Computed values

- Ga-Zn-O in the amorphous phase (Ga:Zn at. ratio 1:5), H atom (neighbours Zn at 1.57 Å (which has 3 O), Zn at 1.67 Å (3 O); nearest O at 2.54 and 2.67 Å) at interstitial H (charge -1; as H on metal; nearest metals Zn at 1.6 Å, Zn at 1.7 Å, Zn at 2.8 Å, Zn at 3.1 Å and Zn at 3.2 Å): r2SCAN (remark: such values missed their lab check, which had only other elements; a learned potential made the glass; usually not the lowest form at this charge; includes a lasting rearrangement of the glass) ²H quadrupole coupling constant C_Q 0.087 MHz, EFG asymmetry parameter η 0.28
- a-InGaZnO (In:Ga:Zn = 2:1:2), H atom (neighbours Ga at 1.60 Å (which has 3 O), In at 2.16 Å (4 O); nearest O at 2.75 and 2.78 Å) at an O vacancy holding one H (charge +1; as H on metal; the missing O was bonded to 1 In, 1 Ga and 1 Zn; nearest metals Ga at 1.7 Å, In at 2.3 Å, Zn at 2.4 Å, In at 3.3 Å and Zn at 3.3 Å): LAK on r2SCAN geometries (remark: such values missed their lab check, which had only other elements; a learned potential made the glass) ²H quadrupole coupling constant C_Q 0.077 MHz, EFG asymmetry parameter η 0.12
- a-InGaZnO (In:Ga:Zn = 1:1:2), H atom (neighbours Ga at 1.63 Å (which has 3 O), Zn at 1.89 Å (3 O); nearest O at 2.64 and 2.74 Å) at an O vacancy holding one H (charge +1; as H on metal; the missing O was bonded to 1 In, 1 Ga and 2 Zn; nearest metals Ga at 1.8 Å, Zn at 2.2 Å, In at 2.5 Å, Zn at 2.9 Å and Ga at 3.2 Å): r2SCAN (remark: such values missed their lab check, which had only other elements; a learned potential made the glass) ²H quadrupole coupling constant C_Q 0.068 MHz, EFG asymmetry parameter η 0.29
- amorphous In-Ga-Zn oxide (In:Ga:Zn = 4:2:3), H atom (of a hydroxyl; nearest O at 0.973 and 2.35 Å; its O has Zn at 1.99 Å (which has 4 O), In at 2.24 Å (4 O), In at 2.44 Å (6 O)) at interstitial H (charge -1; as a hydroxyl; nearest metals Zn at 2.4 Å, In at 2.7 Å, In at 2.8 Å, In at 2.8 Å and Ga at 3.4 Å): r2SCAN (remark: such values missed their lab check, which had only other elements; a learned potential made the glass; it may ionize in a larger cell; metals trap two of the electrons, and in HSE06 such forms are almost never as stable as charge +1; includes a lasting rearrangement of the glass) ²H quadrupole coupling constant C_Q 0.280 MHz, EFG asymmetry parameter η 0.03
- a-InGaZnO (In:Ga:Zn = 10:1:1), H atom (of a hydroxyl; nearest O at 0.977 and 1.98 Å; its O has In at 2.14 Å (which has 5 O), In at 2.20 Å (6 O)) at interstitial H (charge +1; as a hydroxyl; nearest metals In at 2.6 Å, Ga at 2.7 Å, In at 2.7 Å, In at 3.3 Å and In at 3.4 Å): r2SCAN (remark: such values missed their lab check, which had only other elements; a learned potential made the glass; includes a lasting rearrangement of the glass) ²H quadrupole coupling constant C_Q 0.259 MHz, EFG asymmetry parameter η 0.09
- Ga-Zn-O in the amorphous phase (Ga:Zn at. ratio 5:1), H atom (of a hydroxyl; nearest O at 0.973 and 2.38 Å; its O has Ga at 1.99 Å (which has 5 O), Zn at 2.07 Å (5 O), Zn at 2.16 Å (3 O)) at interstitial H (charge -1; as a hydroxyl; nearest metals Zn at 2.5 Å, Ga at 2.5 Å, Zn at 2.6 Å, Ga at 2.8 Å and Ga at 3.0 Å): LAK on r2SCAN geometries (remark: such values missed their lab check, which had only other elements; a learned potential made the glass; metals trap two of the electrons) ²H quadrupole coupling constant C_Q 0.275 MHz, EFG asymmetry parameter η 0.03
- amorphous InGaZnO4 of low density (4.75 g/cm³), H atom (of a hydroxyl; nearest O at 0.972 and 2.22 Å; its O has Zn at 1.93 Å (which has 4 O), In at 2.06 Å (5 O)) at interstitial H (charge -1; as a hydroxyl; nearest metals In at 2.5 Å, Zn at 2.7 Å, Zn at 2.7 Å, In at 3.6 Å and Ga at 3.6 Å): HSE06 on r2SCAN geometries (remark: such values missed their lab check, which had only other elements; a learned potential made the glass; metals trap two of the electrons, and in HSE06 such forms are almost never as stable as charge +1) ²H quadrupole coupling constant C_Q 0.276 MHz, EFG asymmetry parameter η 0.05
- In-Zn-O in the amorphous phase (In:Zn at. ratio 1:2), H atom (neighbours Zn at 1.61 Å (which has 3 O); nearest O at 2.52 and 2.79 Å; H at 1.54 Å) at two interstitial H from a split H2 (charge 0; as one H on metal and a hydroxyl; the metals nearest to either H are Zn at 1.6 Å, Zn at 2.4 Å, Zn at 2.4 Å, Zn at 2.5 Å and In at 2.6 Å): r2SCAN (remark: such values missed their lab check, which had only other elements; a learned potential made the glass) ²H quadrupole coupling constant C_Q 0.052 MHz, EFG asymmetry parameter η 0.26
- In-Ga-O in the amorphous phase (In:Ga at. ratio 1:1), H atom (of a hydroxyl; nearest O at 0.976 and 1.96 Å; its O has In at 2.18 Å (which has 5 O), In at 2.18 Å (6 O), In at 2.39 Å (6 O)) at interstitial H (charge +1; as a hydroxyl; nearest metals In at 2.5 Å, In at 2.6 Å, In at 2.7 Å, Ga at 2.8 Å and Ga at 2.8 Å): HSE06 on r2SCAN geometries (remark: such values missed their lab check, which had only other elements; a learned potential made the glass; includes a lasting rearrangement of the glass) ²H quadrupole coupling constant C_Q 0.263 MHz, EFG asymmetry parameter η 0.05
- a-InGaZnO (In:Ga:Zn = 3:1:1), H atom (neighbours Zn at 1.68 Å (which has 4 O), In at 1.79 Å (4 O); nearest O at 2.44 and 2.48 Å) at an O vacancy holding one H (charge +1; as H on metal; the missing O was bonded to 2 In and 2 Zn; nearest metals Zn at 1.5 Å, In at 2.2 Å, In at 2.3 Å, Zn at 2.3 Å and Zn at 3.4 Å): r2SCAN (remark: such values missed their lab check, which had only other elements; a learned potential made the glass) ²H quadrupole coupling constant C_Q 0.051 MHz, EFG asymmetry parameter η 0.66
- amorphous In-Zn oxide (In:Zn = 1:1), H atom (neighbours Zn at 1.62 Å (which has 3 O), Zn at 1.85 Å (4 O); nearest O at 2.73 and 2.84 Å) at an O vacancy holding one H (charge -1; as H on metal; the missing O was bonded to 1 In and 2 Zn; nearest metals Zn at 1.7 Å, Zn at 1.9 Å, In at 2.1 Å, Zn at 3.3 Å and Zn at 3.5 Å): r2SCAN (remark: such values missed their lab check, which had only other elements; a learned potential made the glass; it may ionize in a larger cell; metals trap two of the electrons, and in HSE06 such forms are almost never as stable as charge +1) ²H quadrupole coupling constant C_Q 0.062 MHz, EFG asymmetry parameter η 0.18
- a-InGaZnO (In:Ga:Zn = 1:2:1), H atom (neighbours Zn at 1.69 Å (which has 4 O), Ga at 1.88 Å (4 O); nearest O at 2.47 and 2.49 Å) at interstitial H (charge -1; as H on metal; nearest metals Zn at 1.7 Å, Ga at 1.9 Å, Zn at 2.4 Å, Ga at 2.5 Å and In at 3.4 Å): r2SCAN (remark: such values missed their lab check, which had only other elements; a learned potential made the glass; usually not the lowest form at this charge) ²H quadrupole coupling constant C_Q -0.038 MHz, EFG asymmetry parameter η 0.89